r2SCAN gives a neutral O interstitial in LaCoGeN (space group P4/nmm) (32-atom cell) a DOS within ~0.4 eV of E$_F$ of 0.375 states/eV per atom.
rev-vdW-DF2 predicts that SnPtS$_2$Se$_2$ (space group C2/m) has a cell volume per atom of 22.0 A^3/atom.
HSE06 predicts that the neutral scandium vacancy (site 1 of 2) in ScAlN$_2$ (space group R3m) (supercell of 32 atoms) has a theoretical widest gap in the density of states around E$_F$ of 1.363 eV, a theoretical HOMO-LUMO gap of 1.232 eV, a total spin magnetic moment of the cell of 3 Bohr magnetons and a max. atomic spin moment m$_s$ of 0.680 Bohr magnetons.
PBEsol predicts that Sr$_2$AgGa$_4$Ge$_3$ (space group C222) has a DOS within ~0.4 eV of E$_F$ of 0.307 states/eV per atom.
HSE06 gives Ba5TaN4F2 (space group Amm2) a DOS within ~0.4 eV of E$_F$ of 0.167 states/eV per atom.
HISS predicts that a neutral Zr vacancy (next to 4 Si and 3 Zn) in Zr2ZnSi (space group Amm2) (28-atom cell) has a DOS within ~0.4 eV of E$_F$ of 0.478 states/eV per atom.
r2SCAN+D3(BJ) predicts that substitutional gold on the sulfur site (site 1 of 3) in hafnium trisulfide (space group P2$_1$/m) (1-in-24 replacement) has a ΔE$_{sub}$ of 1.49 eV.
r2SCAN+rVV10 gives the neutral fluorine vacancy (site 3 of 4) in barium tetrafluorobromate (space group I$\bar{4}$) (supercell of 44 atoms) a total spin magnetic moment of the cell of 1 Bohr magnetons and a max. atomic spin moment m$_s$ of 0.324 Bohr magnetons.
LDA predicts that the (1 0 0) facet of PtPd$_8$Zn$_2$ (space group C2/m) (slab thickness = 6.7 Å) has a DOS within ~0.2 eV of E$_F$ of 1.175 states/eV per atom.
PBEsol gives Si substituting for Ga in V2GaC (space group P63/mmc) (1 in 8) a ΔE$_{sub}$ of -0.15 eV.
SevenNet-l3i5 (machine-learned potential) gives Y3PS2 (space group P-3m1) a formation energy from the elements of -1.92 eV per atom.
As measured, InAs (F-43m) has a work function of 4.9 eV (single crystal, (110) face, cleaved facet). r2SCAN gives the (1 1 0) facet of rock salt indium arsenide (space group Fm$\bar{3}$m) (slab thickness = 8.0 Å) a WF of 4.87 eV.
r2SCAN+D4 gives neutral interstitial antimony in In$_7$AlAs$_3$Sb$_5$ (space group P3m1) (relative to the pure elements, supercell of 48 atoms) a defect formation enthalpy ΔH$_f$ of 2.38 eV.
PBEsol predicts that substitutional cobalt on the manganese site in TiMnRuSn (space group F$\bar{4}$3m) (1-in-8 replacement) has a DOS within ~0.4 eV of E$_F$ of 0.713 states/eV per atom, a near-E$_F$ spin polarization of -61.44 %, a total spin magnetic moment of the cell of 5.346 Bohr magnetons and a max. atomic spin moment m$_s$ of 1.633 Bohr magnetons.
DSH gives a neutral In vacancy (site 2 of 2) in KYIn2I6 (space group R3) (30-atom cell) a theoretical widest gap in the density of states around E$_F$ of 2.296 eV, a theoretical HOMO-LUMO gap of 1.538 eV, a total spin magnetic moment of the cell of 1 Bohr magnetons and a max. atomic spin moment m$_s$ of 0.373 Bohr magnetons.
PET-MAD-S 1.6 (machine-learned potential) predicts that the (0 1 0) facet of Mg$_3$RhGa$_2$ (space group Immm) (slab thickness = 8.8 Å) has a surface energy σ of 1.06 J/m2.